First-principles data

| crystal | symmetry | system | method | remark | quadrupole coupling eQVzz/h of ⁹¹Zr [MHz] |
|---|---|---|---|---|---|
| m-ZrO₂ | - | niobium–hafnium complex (Nb(Zr)–Hf(Zr)), charge -1, spin 1, about C1 symmetry, nucleus: Zr with 7 O at 2.07 to 2.26 Å, 3.43 Å from the atom with the most spin | DD-PBE0 on HSE06 geometries | not checked against measurements | -20.6 |
| HfZrO4 | Pc | Al on Zr's site next to a vacancy of O, polar orthorhombic phase, Hf and Zr in alternate (001) planes, charge 0, spin 1/2, on the O site with 2 Hf and 2 Zr at a mean 2.19 Å, about C1 symmetry, nucleus: Zr with 6 O at 2.04 to 2.24 Å, with the most spin | PBEsol on HSE06 geometries | not checked against measurements | -45.6 |
| m-HfO₂ | - | zirconium–titanium complex (Zr(Hf)–Ti(Hf)), charge +1, spin 1/2, about C1 symmetry, nucleus: Zr with 7 O at 2.03 to 2.24 Å, part of the defect, 2.24 Å from the atom with the most spin | DD-PBE0 on HSE06 geometries | not checked against measurements | -36.1 |